Computed values

Q: What does rev-vdW-DF2 give for CH3CHOH adsorbed on (0001)-oriented ruthenium after prior adsorption of 1.9 C₅H₅ groups per nm² (1.59 nm² surface supercell)?
A: The shortest C–Ru bond length between adsorbate and surface is 2.14 Å, the shortest O–Ru bond length between adsorbate and surface is 2.26 Å, the longest intra-adsorbate C-H bond length is 1.11 Å, the d(C–C) in the adsorbate is 1.52 Å, the carbon–oxygen bond length in the adsorbate is 1.49 Å and the oxygen–hydrogen bond length in the adsorbate is 0.99 Å.

Q: What does rev-vdW-DF2 give for Ru(EtCp)2 adsorbed on Al/Ru-terminated RuAl(110)?
A: The shortest C–Ru bond length between adsorbate and surface is 2.38 Å, the shortest H–Ru bond length between adsorbate and surface is 1.96 Å, the longest C-C bond length in the adsorbate is 1.53 Å, the longest intra-adsorbate Ru-C bond length is 2.22 Å and the carbon–hydrogen bond length in the adsorbate is 1.14 Å.

Task: estimate the rev-vdW-DF2 result for CH3 adsorbed on Ru/Si-terminated CsCl-type RuSi(110) precovered with 2.1 tmm per nm² (0.97 nm² cell, tmm: trimethylenemethane).
Answer: shortest C–Ru bond length between adsorbate and surface 2.19 Å and carbon–hydrogen bond length in the adsorbate 1.10 Å

Task: estimate the vdW-DF2 result for CO adsorbed on a bare RuO2(110) slab (non-dissociative adsorption, θ = 0.85 nm⁻²).
Answer: shortest bond from adsorbate C to surface Ru 1.96 Å